At the r²SCAN level, N on Si's site at the Si core of the 30° Shockley partial in SiC (F-43m) (Burgers vector 1/6⟨112⟩, line along ⟨110⟩, glide plane (111), core structure: glide set, with its core atoms paired along the line, one defect per 12.3 Å of line) (remark: this method missed its lab check in Si) shows a defect–dislocation interaction energy at defect charge q = +1, with attraction counted as positive of 2.92 eV and a defect–dislocation interaction energy at defect charge q = 0, with attraction counted as positive of 3.31 eV.